Computed values

1. MgLaNi2Ga2 (space group P-3m1, trigonal), (11-20) facet, 8.4-Å-thick slab: r²SCAN work function 3.83 eV
2. Ti2Co2Pd (space group P4/mbm), (100) surface, 10.1 Å film: BEEF-vdW work function 4.11 eV
3. YTe2, (100)-oriented film, ca. 11 Å thick, outermost tellurium exchanged for sulfur: BEEF-vdW work function 5.96 eV
4. La2Sb (space group Pnma, orthorhombic), (1 1 0) facet, 8.1-Å-thick slab: LDA work function 3.22 eV